DFT results

Crystal	Symmetry	Case	Theory	Mean atomic volume [Å³ per atom]
monoclinic F5PZn4	P2	spin polarisation off	r2SCAN+rVV10	13
tetragonal Al2BeN4Si	I-42m	-	DFT-r2SCAN	9
monoclinic C6N4OSe4	Cm	-	HSE06+D3	16
tetragonal O2SrTi	I4/mmm	-	r2SCAN+U	15
monoclinic Cu2GeO5Pd	P2/m	-	DFT-r2SCAN	11
tetragonal Fe5Ti2W8	P4_2/mnm	-	DFT-r2SCAN	14
Mg3In2Si3O12	Ia-3d	-	DFT-r2SCAN	11
triclinic Ag2Fe2O5Zr	P1	-	r2SCAN+U	14